First-principles data

Task: estimate the learned potential, on a structure that it relaxed and DFT didn't result for the AlTi7N8(100) surface (Fm-3m).
Answer: adsorption energy of N2 by a learned potential, on a structure that it relaxed and DFT didn't -0.33 eV, adsorption energy of H2O by a learned potential, on a structure that it relaxed and DFT didn't -0.74 eV and adsorption energy of N2 less that of H2O by a learned potential, on a structure that it relaxed and DFT didn't 0.42 eV

Q: What does learned potential, on a structure that it relaxed and DFT didn't give for the Ca4IrO6(11-20) surface (R-3c) (slab: large)?
A: The adsorption energy of N2 by a learned potential, on a structure that it relaxed and DFT didn't is -0.24 eV.